Calculations on Ir(acac)2 + H → Ir(acac) + H(acac) (all species adsorbed on Ir(211)) (Hacac: acetylacetone (enol), acac: acetylacetonate) with rev-vdW-DF2 (remark: this method missed its lab check; the saddle is only one stage's, and another may be higher; the barrier may be far too high, as the path may not begin at the reactant's lowest pose; DFT didn't follow the whole path) yield an energy barrier measured from the isolated adsorbed reactants of 1.58 eV.
With RPBE//rev-vdW-DF2, we obtain for the step HCOOH* + Cl* → HCOO* + HCl* on Rh(211) with a preadsorbed Cl coverage of 5.6 nm⁻² (periodic surface cell of 1.07 square nanometres) (remark: the saddle has no imaginary mode on a rigid slab) an energy barrier measured from the isolated adsorbed reactants of 0.70 eV, a reverse activation energy relative to the separately adsorbed products of 0.09 eV and a TS energy shift, covered minus clean surface, gas-referenced of 1.53 eV.
With RPBE//rev-vdW-DF2, we obtain for the reaction Ru(dmpd)2* + H* → Ru(dmpd)* + Hdmpd* on Ru(0001) precovered with 10.1 H per nm² (1.59 nm² cell, Hdmpd: 2,4-dimethyl-1,3-pentadiene, dmpd: 2,4-dimethylpentadienyl) (remark: the barrier may be far too high, as the path may not begin at the reactant's lowest pose; the layer rearranges into a higher form than its reference, and a lower one may exist; the search may have missed a lower arrangement of the layer; the path may rise further; a lower path may have been missed; only an estimate, as no saddle converged) an energy barrier measured from the isolated adsorbed reactants of 1.69 eV.
Calculations on the reaction MoH2(EtCp)2* + H* → MoH(EtCp)2* + H2* on Mo(110) precovered with 9.1 H per nm² (periodic surface cell of 1.75 square nanometres) with RPBE//rev-vdW-DF2 (remark: an adsorbate's ring lies on the surface, and has nearly left its metal; the barrier may be too high, as the path starts above the reactants' lowest state) yield an energy barrier measured from the isolated adsorbed reactants of 2.37 eV.